| Compound | Symmetry | Case | Method | Remark | Result |
|---|---|---|---|---|---|
| wurtzite-type GaN with lutetium substituted on 8.33% of the cation sites | - | ε = -1% (biaxial), (0001) film, Ga44Lu4N48 SQS supercell, collective wurtzite-to-wurtzite inversion via the layered-hexagonal geometry | r²SCAN+rVV10 | - | VTS per cation 22.98 Å³; c/a ratio at the transition state 1.637; calculated energy band gap (at the transition state) 2.4 eV |
| amorphous Al2O3 with 7.2 OH per 100 Å² of surface | - | reaction [C4H10N]* + MoO2Cl2 → Cl* + [C4H10N]MoO2Cl* at a full inhibitor layer of butylamine (bound by BuNH2 + OH* → C4H10N* + H2O; 3.6 per nm²), less one molecule per cell,, 1.11 nm² surface unit cell, gas-phase pressure of 10 Pa | transition-state theory on optB88-vdW//r²SCAN+rVV10 | not checked against measurements; an unconfirmed saddle; one patch of a glass that a learned potential made; other bonds change too; the slab has a lower form; with estimated vibrations | decadic logarithm of the rate coefficient in s⁻¹ for reaction out of the adsorbed state at 400 °C 4.1 |
| bcc Mo Σ9 (114)[1-10] symmetrical tilt grain boundary containing Zn | - | solute coverage 1.19 atoms/nm² | GGA-PBEsol | the same calculation in r2SCAN missed its lab check | lowest segregation energy E_seg,min with respect to the most stable solute site in bulk Mo (negative if bound) -0.66 eV |
| RhAl | Pm-3m | F trapped at a vacancy of Al, F next to 8 Rh and 6 Al, including the vacancy's formation, F taken from F2 gas, removed Al referred to the pure element | PBEsol on rescaled r²SCAN geometries | not checked against measurements | heat of solution without zero-point correction 1.46 eV; zero-point-corrected dissolution energy (zero-point term from r²SCAN) 1.45 eV |
| bare Ru(0001) | - | surface Ru atom (bonded to 9 Ru, and to Cl of the adsorbate; level with the adsorbate-free surface's top heavy atom; one of 3 alike) beside adsorbed atomic Cl, coverage 0.99 per nm² | r²SCAN ΔSCF on r²SCAN+rVV10 geometries | - | binding energy Eb of the ruthenium 3d5/2 level with respect to the Fermi energy after calibration to one experimental line 279.73 eV; Ru 3d5/2 chemical shift referenced to the substrate's own Ru 3d5/2 line -0.27 eV; Ru 3d5/2 core-level shift excluding final-state screening, relative to the same line of the substrate -0.20 eV; Ru 3d5/2 final-state shift vs. the substrate line -0.07 eV |
| substitutional Br at the Sc site 2.6 Å below the Al/Sc-terminated Al3Sc(111) surface | - | optimized geometry has Br off its nominal site | r²SCAN+rVV10 on rescaled rev-vdW-DF2 geometries | the same calculation in rev-vdW-DF2 missed its lab check on pure metals | Br_Sc defect formation energy with chemical potentials fixed by gas-phase HBr minus ½ H2 for Br and the elemental solid for Sc 3.59 eV; energy of segregation from the corresponding site 4.9 Å deep to this site (negative if favorable) -1.50 eV |
| InAs (F-43m) with Sn on 6.25% of the In sites (1.1×10²¹ cm⁻³) | - | periodic array of neutral dopants, at the undoped r2SCAN+rVV10 lattice, no spin-orbit coupling | LAK on r²SCAN geometries | the same calculation in HSE06 missed its lab check | shift of the absorption onset to higher energy on filling the rigid bands of the undoped host with as many electrons 1.425 eV; optical effective mass for the same electron doping modeled by a rigid Fermi-level shift in the undoped host 0.270 m_0; rigid-band unscreened plasma energy of the pristine host at equal electron density 2.38 eV |
| amorphous HfO2 with 6.7 OH per 100 Å² of surface | - | HfCl4 adsorbed on a full inhibitor layer of aniline (bound by aniline + OH* → C6H6N* + H2O; 4.2 per nm²), less one molecule per cell,, 1.19 nm² surface unit cell, gas-phase pressure of 10 Pa | transition-state theory on ωB97M-V//r²SCAN+rVV10 | not checked against measurements; it binds more strongly between the inhibitors; one patch of a glass that a learned potential made; rates may be too high at low temperature; with estimated vibrations | base-10 logarithm of the equilibrium fractional coverage of the intact adsorbate at 250 °C, without reactions -5.5 |
| α-cristobalite SiO2(101) with single silanols (one OH per surface Si) at 4.9 per nm² | - | reaction O-GaEt2* → O-GaHEt* + CH2=CH2 (β-hydride elimination; following O-H* + GaEt3 → O-GaEt2* + C2H6; the grafted Ga is bonded to one O and one OH of the surface), surface supercell of 1.63 nm² | HSE06-D3(BJ)//r²SCAN+rVV10 | not checked against measurements | E_rxn to fully separated products 1.85 eV; reaction energy to separated products at the most favorable site found 1.47 eV; pre-desorption reaction energy (to adsorbed products) 1.39 eV; desorption energy of the gaseous product 0.46 eV |
| bare W(110) | - | C atom (in CH3; bonded to 3 H, and to 3 W of the surface) of reacted SiMe2(NMe2)2 (split into C5H15N2Si (on W) and CH3 (on W)), coverage 0.88 per nm² | RPBE ΔSCF on r²SCAN+rVV10 geometries | not checked against measurements; other products may be lower | chemical shift of the carbon 1s binding energy relative to C with 3 H and one Si as neighbours in bis(dimethylamino)dimethylsilane vapour, with the surface's pre-adsorption work function added -0.31 eV |
| gas-phase dissociative ionization e⁻ + MoOCl(NEt2) → MoCl(NEt2) + O⁺ + 2 e⁻ | - | - | PBE0-D3(BJ)//ωB97X-D3(BJ) | not checked against measurements; a ground state's spin is unsure | Eth (thermochemical, 0 K) 20.14 eV |
| surface reaction CCHCHC(ads) → CHCHC(ads) + C(ads) on the Si/Ti-terminated (131) face of C54-TiSi2 (lattice parameters a < b < c) | - | - | r²SCAN+rVV10//rev-vdW-DF2 | the same calculation in rev-vdW-DF2 missed its lab check; the saddle has no imaginary mode on a rigid slab; the barrier may be too low, as DFT didn't follow the whole path | transition-state energy relative to the adsorbed reactant 1.67 eV |
| gas-phase reaction cyclo[C(CH3)(SiCl3)CHCHCHCH] → MeCp + SiCl3 | - | - | a collision-limit estimate on ωB97M(2)//PBE0-D3(BJ) with Lindemann falloff | not checked against measurements | common logarithm of an upper bound to k in s⁻¹ at 300 °C, N2 bath gas at 100 Pa -7.7 |
| the reaction RuCl(CO)* → RuCl* + CO* on Ru/Si-terminated CsCl-type RuSi(110) | - | - | RPBE//rev-vdW-DF2 | this method puts whole depositions too far uphill | reaction energy with each species adsorbed separately 0.09 eV |
| (2×1)-reconstructed Si0.5Ge0.5(100) with each dimer atom capped by one H | - | tricarbonyl(trimethylenemethane)ruthenium adsorbed, supercell area of 1.22 nm² | r²SCAN+rVV10 | one random arrangement of the alloy | shortest H_mol···H_surf contact 2.17 angstrom |
| N* on clean Ta(110) | - | θ = 0.81 nm⁻² | vdW-DF2 | the same calculation in r2SCAN+rVV10 missed its lab check | Ead (negative values indicate attraction to the surface) -7.75 eV; energy of adsorption from half an isolated N2 molecule -2.63 eV |
| InGaZnO4 in the amorphous phase | - | In atom (bonded to 5 O; to 4 O without the defect; 2.42 Å from the defect) at interstitial H (charge -1; as a hydroxyl; nearest metals In at 2.4 Å, Zn at 2.5 Å, Ga at 2.6 Å, Zn at 2.9 Å and In at 3.0 Å) | HSE06 on r²SCAN geometries | such values missed their lab check, which had only other elements; a learned potential made the glass; the structure isn't a minimum in HSE06; it may ionize in a larger cell; metals trap two of the electrons, and in HSE06 such forms are almost never as stable as charge +1 | C_Q (e²qQ/h) of ¹¹⁵In -326 MHz |
| amorphous LaAlO3 | - | reaction La-O + NH3 → La-NH2 + H-O of one molecule with one La-O bond, at one 2.45 Å bond picked as typical, with the attacked La bonded to 6 O, and the leaving O to 1 Al and 3 La at angles of 99°, 112° and 121° to the bond, at the transition state | r²SCAN+rVV10 | a learned potential made the glass; other bonds change too; the attacked bond doesn't fully break; a higher saddle may lie on the way | Bader charge on the attacked La atom 2.16 e; leaving O Bader charge -1.47 e; q_Bader(N of the molecule) -1.51 e; q_Bader(transferred H) 0.54 e |
| H3O⁺-mediated Si–N hydrolysis in the SiN_x cluster model Si(NHSiH3)(OH)2-NHSiH3 in aqueous acid | - | associative pathway, 3 additional explicit waters, etchant concentration 1 mol/L | ωB97M-V/SMD//B3LYP-D4 | this method missed its lab check; the change with temperature is unreliable; ωB97M-V's Si-N barriers are far below those from measured etch rates | maximum Gibbs energy rise from the reactants or any minimum to a later transition state at 80 °C 59.7 kJ mol⁻¹; log10 of the per-bond transition state theory rate in s⁻¹ at 80 °C in 1 M etchant 4.0; maximum Gibbs energy rise from the reactants or any minimum to a later transition state at 160 °C 78.9 kJ mol⁻¹; log10 of the per-bond transition state theory rate in s⁻¹ at 160 °C in 1 M etchant 3.4 |
| Zr | P63/mmc | Si substituting for Zr at the I2 intrinsic stacking fault on (0001) | r²SCAN | not checked against measurements | ΔE_seg (site adjacent to the fault plane, nearest position, negative = segregation favored) -0.395 eV |
| gaseous Mo(C2H4) | - | name: (ethylene)molybdenum | ωB97M-V//ωB97X-D3(BJ) | - | ground state multiplicity M 5 |
| N on O's site in amorphous In-Ga-Zn oxide (In:Ga:Zn = 2:2:1) | - | at an O site originally bonded to Ga at 1.83 Å, Ga at 1.87 Å, In at 2.19 Å, Fermi level at the conduction band minimum, against ½N2 and ½O2 | r²SCAN | a learned potential made the glass; not checked against measurements, and a related check on crystals missed; a single hole may be bound too weakly; one site in one model | formation energy in charge state 0 4.97 eV |
| oxygen vacancy in amorphous In–Zn–O (In:Zn = 1:1) | - | simulation cell of 162 atoms, sample ID 3, Fermi level at the conduction band bottom, energies vs. ½O2 | HSE06 (relaxed in HSE06) | a learned potential made the glass; not checked against measurements | combined formation (lowest) and long-range migration energy, E_f + Eb, in the +2 charge state 2.32 eV |
| Ga vacancy decorated with 3 H near the a-Al2O3/a-InGa3Zn2O8 heterointerface | - | a-InGa3Zn2O8 side of interface 1, d = 2.2 Å | r²SCAN | one site in one model; the defect moves or rebonds away from this site; not checked against measurements | Eb (positive = bound) vs. 3 isolated interstitial H atoms 5.5 Å into a-InGa3Zn2O8, EF at midgap of a-InGa3Zn2O8 1.23 eV; binding energy (positive if bound) relative to 3 separate atoms of interstitial H 5.5 Å into the amorphous InGa3Zn2O8, Fermi level at the CBM of amorphous InGa3Zn2O8 1.23 eV |